{"formula": "Hg₂Cs₃Cl₂F₅", "sg": "I4/mmm, no. 139", "xc": "r2SCAN+rVV10", "field gradient Vzz (Cl) [×10²¹ V/m²]": 14.1, "field gradient's asymmetry (Cl)": 0.00, "quadrupole coupling size (Cl) [MHz]": 27.9, "highest NQR line (Cl) [MHz]": 13.9}
{"formula": "AcLa₂Rb₃Te₆", "sg": "C2/m, no. 12", "xc": "r2SCAN+rVV10", "field gradient Vzz (La) [×10²¹ V/m²]": 1.69, "field gradient's asymmetry (La)": 0.01, "quadrupole coupling size (La) [MHz]": 8.40, "highest NQR line (La) [MHz]": 1.80, "field gradient Vzz (Ac) [×10²¹ V/m²]": 6.09, "field gradient's asymmetry (Ac)": 0.02}
{"formula": "CrCeSrBaO₆", "sg": "P1, no. 1", "xc": "r2SCAN+U", "field gradient Vzz (Ba) [×10²¹ V/m²]": -2.90, "field gradient's asymmetry (Ba)": 0.33, "quadrupole coupling size (Ba) [MHz]": 16.5, "highest NQR line (Ba) [MHz]": 8.42, "field gradient Vzz (Sr) [×10²¹ V/m²]": -2.04, "field gradient's asymmetry (Sr)": 0.40}
{"formula": "SnPd₆Sb", "sg": "P4/mmm, no. 123", "xc": "r2SCAN", "field gradient Vzz (Sn) [×10²¹ V/m²]": -1.29, "field gradient's asymmetry (Sn)": 0.00, "field gradient Vzz (Sb) [×10²¹ V/m²]": 2.84, "field gradient's asymmetry (Sb)": 0.00, "quadrupole coupling size (Sb) [MHz]": 37.3, "highest NQR line (Sb) [MHz]": 11.2}
{"formula": "Ca4Ag", "sg": "C2/c", "xc": "r2SCAN", "field gradient Vzz (Ag) [×10²¹ V/m²]": 3.20, "field gradient's asymmetry (Ag)": 0.44}
{"formula": "Pt₉Y₂Ge", "sg": "P4/mmm, no. 123", "xc": "r2SCAN", "field gradient Vzz (Y) [×10²¹ V/m²]": 0.59, "field gradient's asymmetry (Y)": 0.00, "field gradient Vzz (Ge) [×10²¹ V/m²]": -1.41, "field gradient's asymmetry (Ge)": 0.00, "quadrupole coupling size (Ge) [MHz]": 6.70, "highest NQR line (Ge) [MHz]": 1.12}
{"formula": "Na3In3RhO8", "sg": "R-3m", "xc": "r2SCAN", "field gradient Vzz (Na) [×10²¹ V/m²]": -0.64, "field gradient's asymmetry (Na)": 0.17, "quadrupole coupling size (Na) [MHz]": 1.62, "highest NQR line (Na) [MHz]": 0.812, "field gradient Vzz (In) [×10²¹ V/m²]": 8.29, "field gradient's asymmetry (In)": 0.18}
{"formula": "Fe₂TlKI₈", "sg": "C2/m, no. 12", "xc": "r2SCAN+U+rVV10", "field gradient Vzz (Fe) [×10²¹ V/m²]": -0.77, "field gradient's asymmetry (Fe)": 0.22}